{"compound": "Pt5Al", "space_group": "No. 65", "method": "PET-MAD-S 1.6 (machine-learned potential)", "bulk elastic modulus [GPa]": 214}
{"compound": "body-centered cubic Na", "method": "PET-OMat-S (machine-learned potential)", "bulk elastic modulus [GPa]": 8, "observed": "bulk modulus 6.4 GPa (298 K, isothermal)"}
{"compound": "Rh2Pd7", "space_group": "No. 162", "method": "PET-MAD-S 1.6 (machine-learned potential)", "bulk elastic modulus [GPa]": 205}
{"compound": "Mg6Si2N", "space_group": "No. 225", "method": "GGA-PBEsol", "bulk elastic modulus [GPa]": 66}
{"compound": "AgAu3Sn4Sb4", "space_group": "No. 215", "method": "HSE", "bulk elastic modulus [GPa]": 67}
{"compound": "GeCr2VSe4S2", "space_group": "No. 1", "method": "MACE-MPA-0 (machine-learned potential)", "bulk elastic modulus [GPa]": 62}
{"compound": "CsSnFBr2", "space_group": "P21/m", "method": "GGA-PBEsol", "bulk elastic modulus [GPa]": 15}
{"compound": "BiSb3Se6", "space_group": "No. 11", "method": "GGA-PBEsol", "bulk elastic modulus [GPa]": 34}
{"compound": "Sc5As4Se", "space_group": "I4/m", "method": "GGA-PBEsol", "bulk elastic modulus [GPa]": 93}
{"compound": "NbRu6Al5", "space_group": "No. 71", "method": "GGA-PBEsol", "bulk elastic modulus [GPa]": 229}
{"compound": "Fe10GaSn5", "space_group": "No. 71", "method": "SevenNet-l3i5 (machine-learned potential)", "remark": "doubtful: it relaxed to a cell whose proportions differ from the given one's by over 8%", "bulk elastic modulus [GPa]": 129}
{"compound": "Cs2NaLiTe2", "space_group": "No. 115", "method": "r²SCAN", "bulk elastic modulus [GPa]": 17}
{"compound": "CsKMg2SbAs", "space_group": "No. 44", "method": "PET-MAD-S 1.6 (machine-learned potential)", "bulk elastic modulus [GPa]": 20}
{"compound": "La4Cu2O", "space_group": "No. 139", "method": "SevenNet-0 (machine-learned potential)", "remark": "doubtful: it relaxed to a cell whose proportions differ from the given one's by over 8%", "bulk elastic modulus [GPa]": 54}
{"compound": "W", "space_group": "No. 229", "method": "r²SCAN", "bulk elastic modulus [GPa]": 321, "observed": "bulk modulus 310 GPa (bcc, 298 K)"}
{"compound": "Y2ScN3", "space_group": "No. 71", "method": "GGA-PBEsol", "bulk elastic modulus [GPa]": 181}
{"compound": "Ti3Mo", "space_group": "No. 225", "method": "PET-OMat-S (machine-learned potential)", "bulk elastic modulus [GPa]": 125}
{"compound": "Zn3Sb2O6", "space_group": "P21/c", "method": "r²SCAN", "bulk elastic modulus [GPa]": 24}
{"compound": "Ba8Ag2AsP", "space_group": "No. 12", "method": "PET-MAD-S 1.6 (machine-learned potential)", "bulk elastic modulus [GPa]": 16}
{"compound": "K2CdSiTe4", "space_group": "No. 121", "method": "GGA-PBEsol", "bulk elastic modulus [GPa]": 20}
{"compound": "Ba5SrTi4O14", "space_group": "No. 38", "method": "rigid-ion Morse (force field)", "bulk elastic modulus [GPa]": 122}
{"compound": "Sc2ZrS", "space_group": "No. 12", "method": "MACE-MPA-0 (machine-learned potential)", "bulk elastic modulus [GPa]": 89}
{"compound": "Cs2MgSn", "space_group": "No. 63", "method": "BEEF-vdW", "bulk elastic modulus [GPa]": 9}
{"compound": "TaRhNi2", "space_group": "No. 123", "method": "r²SCAN", "bulk elastic modulus [GPa]": 255}
{"compound": "Mn2Zn5", "space_group": "No. 15", "method": "GGA-PBEsol", "remark": "not the ground state", "bulk elastic modulus [GPa]": 102}
{"compound": "CsK3Sc4Te8", "space_group": "Imm2", "method": "PET-OMat-S (machine-learned potential)", "bulk elastic modulus [GPa]": 29}
{"compound": "Nb8Rh", "space_group": "No. 139", "method": "PET-MAD-S 1.6 (machine-learned potential)", "bulk elastic modulus [GPa]": 136}
{"compound": "Sc5PdNi4", "space_group": "No. 123", "method": "GGA-PBEsol", "bulk elastic modulus [GPa]": 120}
{"compound": "Hf2Pt2GaBi", "space_group": "No. 122", "method": "PET-MAD-S 1.6 (machine-learned potential)", "bulk elastic modulus [GPa]": 132}
{"compound": "Ba2CaO3", "space_group": "No. 71", "method": "MACE-MPA-0 (machine-learned potential)", "bulk elastic modulus [GPa]": 72}
{"compound": "ordered In0.6Ga0.4P", "space_group": "No. 119", "method": "PET-OMAD-S (machine-learned potential)", "bulk elastic modulus [GPa]": 70}
{"compound": "SrMgPdAg", "space_group": "No. 160", "method": "GGA-PBEsol", "bulk elastic modulus [GPa]": 44}